DFT results

formula	space group	system	method	remark	result
CdZn4S3Se2	#160	constrained to the MgZn4S3Se2 lattice	r²SCAN	-	mean distance to the nearest neighbour 2.372 Å; mean distance from the Cd site to its 4 nearest neighbours 2.487 Å
Nb5WC3N3	#156	-	MS0	-	calculated band gap 0.0 eV
AlB2-type LuB2	#191	-	HSE	doubtful	highest zone-centre vibration of the computed cell 743.8 cm⁻¹
Sr2Mg4Bi3Sb	#38	-	HSE	-	formation energy -0.7 eV/atom
Bi4Te3	#166	-	MACE-MPA-0+D3(BJ) (machine-learned potential)	-	volume 34 Å³/atom
CdCo2P2	#139	-0.75% isotropic strain within the (100) plane	r²SCAN+SOC	-	volume 13 Å³/atom
AgCu2PS4	#31	+0.8% isotropic strain within the (001) plane	GGA-PBEsol	-	volume 18 Å³/atom
Ag2PbBr4	#12	(010) plane strained biaxially by +1.5%, remaining dimensions unchanged	GGA-PBEsol	-	mean distance to the nearest neighbour 2.664 Å; shortest distance from Pb to its first shell of neighbours 3.022 Å; longest distance from Pb to its first shell of neighbours 3.035 Å